Computed values

A neutral Te vacancy (next to 1 Cd and 3 Zn) in CdZnTe2 in P3m1 (36-atom cell, from the pure elements) was studied in DFT (PBEsol), where its formation energy equals 2.72 eV.
Bismuth replacing niobium in HfNbO4 in P-4m2 (1 in 4) was studied in DFT (PBEsol) (remark: doubtful), where its density of states within about 0.4 eV of the Fermi energy equals 0.292 states/eV per atom.